Simulation summary

Formula & Case & Method & Remark & Result \\
\hline
interstitial H in amorphous In-Ga oxide (In:Ga = 2:1) & mean over 11 sites with 3 In around the hydroxyl's O, Fermi level at the conduction band minimum, against ½H2 & HSE06 & a learned potential made the glass; not checked against measurements & defect formation energy, q = +1 -0.93 eV \\
a free-standing (011) film of 8 cation layers cut from polar orthorhombic (Pca21) ZrO2 & polar axis c, at +3% biaxial strain, bare, faces named by its polarization as cut & r2SCAN+rVV10 & not checked against measurements; the film left that phase as it relaxed, and what it became depends on the search & mean d(M–O_3c) at the P⁺ surface 2.18 angstrom; mean Bader charge q$_{B}$ of μ_3-O at the surface on the positive side of the polarization -1.32 e \\